Calculated properties

Formula, Space group, Functional, Remark, top zone-centre optical mode [1/cm]
Cu2LaP2, No. 129, PBEsol, without LO-TO splitting, 336
PtTa5, No. 65, MACE-MPA-0 (machine-learned potential), without LO-TO splitting, 162
HgP2, No. 96, PBEsol, without LO-TO splitting, 462
Ca3Ag2Zn7, R-3m, SevenNet-0 (machine-learned potential), without LO-TO splitting, 176
CSi8Sn, No. 8, PET-MAD-S 1.6 (machine-learned potential), without LO-TO splitting, 704
BaISbSr, No. 160, PBEsol, without LO-TO splitting, 125
AuCa4Pd2, No. 166, PET-MAD-S 1.6 (machine-learned potential), without LO-TO splitting, 212
Ge2LaNiPd, No. 129, SevenNet-l3i5 (machine-learned potential), without LO-TO splitting, 237
Au2GeSb, R-3m, PBEsol, without LO-TO splitting, 144
FrPbSb, No. 12, PET-MAD-S 1.6 (machine-learned potential), without LO-TO splitting, 127
AgCu4Pt2, No. 160, PBEsol, without LO-TO splitting, 258
Ba7OSb4, No. 12, PBEsol, without LO-TO splitting, 398